Calculated properties

| formula | symmetry | experimental value | theory | heat of formation [eV/atom] |
|---|---|---|---|---|
| zinc chromite (ZnCr2O4) | Fd-3m | formation enthalpy = -1548.1 kJ/mol (298 K) | DFT (PBEsol) | -1.90 |
| KYbW2O8 | C2/c | - | HSE06+D3 | -2.52 |
| Cs2Hg6S7 | P42nm | - | BLYP | -0.30 |
| SrAl2O4 | P21 | formation enthalpy = -554.98 kcal/mol, or -3.438 eV/atom (298 K) | vdW-DF3-opt2 | -3.26 |
| zircon-type dysprosium vanadate | - | - | MS2 | -3.11 |
| Cd3Cs2Te4 | Ibam | - | DFT (PBEsol) | -0.69 |
| antifluorite Na2S | Fm-3m | formation enthalpy = -1.29 eV/atom (cubic, 298 K) | MACE-MPA-0 (a learned potential that was trained on PBE), at its own relaxed structure and not DFT's | -1.08 |
| chalcopyrite cadmium silicon arsenide | - | formation enthalpy = -74.5 kJ/mol, or -0.193 eV/atom | PBE0 | -0.19 |